Simulation summary

- YCo$_3$Zn$_2$ (P6/mmm): r²SCAN calculated band-gap energy 0.00 eV
- Ba3Pt2O7 (Cc): HSE calculated band-gap energy 0.66 eV
- C$_6$H$_{10}$O$_3$ (P3$_2$): r²SCAN+rVV10 calculated band-gap energy 4.99 eV
- CsTlIrF$_6$ (P312): HSE calculated band-gap energy 1.95 eV